Formula; Symmetry; Theory; Inversion energy by HSE06 (negative if inverted) [eV]; Spin-orbit splitting of the valence top by HSE06 [eV]; Height of the fourfold level over the branch point by HSE06 [eV]
BiNa2Rb; Fm-3m; HSE06 with spin-orbit coupling; -0.10; 1.97; -0.25